* Cs3 Hf12 N16 (R-3m, rhombohedral): r²SCAN+rVV10 heat of formation -1.74 eV atom⁻¹
* Co2 Ga4 Ni5 Sb4 (R-3m, rhombohedral): r²SCAN heat of formation -0.24 eV atom⁻¹
* Li1 Pt2 (P-3m1, trigonal): r²SCAN+rVV10 heat of formation -0.36 eV atom⁻¹
* Co3 Ga13 Rb2 (Pmma, orthorhombic): r²SCAN heat of formation -0.16 eV atom⁻¹